Computed values

Calculations on Be at an interstitial site (Be<sub>i</sub>) in pyrochlore cadmium pyrotantalate with the study of a defect (r²SCAN, against HSE06's band edges) yield a defect formation energy (DFE) with E<sub>F</sub> at the center of the band gap, under defect-favoring growth conditions of -1.08 eV and an interstitial formation energy at mid-gap (elemental reference) of -4.26 eV. With r²SCAN+rVV10, we obtain for triclinic LiMn(CO<sub>3</sub>)<sub>2</sub> (P-1) a calculated band-gap energy of 1.23 eV.